Task: estimate the DFT-PBE result for TiO₂ (space group Pnma) (+1.5% biaxial strain in the (001) plane).
Answer: mean electron effective mass 0.93 m_e
In the lab, unstrained TiO2 (anatase, I41/amd) shows an electron mass of 1 m_e (smallest effective mass, slightly oxygen-deficient).

Q: What does DFT (LDA) give for Mg₂ZnO₃ (space group P-6m2) (+1% biaxial strain in the (0001) plane, other dimensions held)?
A: The hole mass (harmonic mean over directions) is 1.628 m_e.

Q: What does PET-OMat-S (machine-learned potential) give for Cr₂OSe (space group R-3m) (remark: not the ground state)?
A: The lowest optical phonon at the zone centre (negative if imaginary) is -212.6 cm⁻¹.

Q: What does GFN1-xTB (tight binding) give for Ge₃Sn (space group P-3m1) (+0.8% biaxial strain in the (0001) plane) (remark: without LO-TO splitting)?
A: The highest zone-center phonon frequency is 236 cm-1.